First-principles data

r2SCAN meta-GGA predicts that Bi₂InNiO₆ (Pc) has a Neel temperature of 65 K, a mean field temperature of 97 K, a Curie Weiss temperature of -63 K, a magnon bandwidth of 34 meV, a fastest magnon speed of 15 km/s and a slowest magnon speed of 4.6 km/s.
r2SCAN meta-GGA gives Y2CoRuO6 (P21/c) a Neel temperature of 86 K, a mean field temperature of 166 K, a Curie Weiss temperature of -6.5 K, a magnon bandwidth of 64 meV, a fastest magnon speed of 11 km/s and a slowest magnon speed of 4.0 km/s.
r2SCAN meta-GGA gives Pt₅ScTi₄ (P4/mmm) a Neel temperature of 143 K.
r2SCAN meta-GGA gives FeSnTi (Pnma) a Neel temperature of 223 K, a mean field temperature of 408 K, a Curie Weiss temperature of 70 K, a magnon bandwidth of 275 meV and a fastest magnon speed of 37 km/s.
r2SCAN meta-GGA predicts that CoMgY (Cmcm) has a Neel temperature of 596 K.
r2SCAN+U predicts that Li2EuGeSe4 (I-42m) has a Neel temperature of 7.7 K, a mean field temperature of 10 K, a Curie Weiss temperature of -11 K, a magnon bandwidth of 0.78 meV, a fastest magnon speed of 0.47 km/s and a slowest magnon speed of 0.38 km/s.
r2SCAN meta-GGA predicts that Hf₂InMn₂ (Cmmm) has a Neel temperature of 273 K, a mean field temperature of 483 K, a Curie Weiss temperature of 411 K, a magnon bandwidth of 204 meV and a fastest magnon speed of 9.5 km/s.
r2SCAN meta-GGA gives CInMnSc₂ (P4/mmm) a Neel temperature of 1010 K, a Curie Weiss temperature of -223 K and a slowest magnon speed of 51 km/s.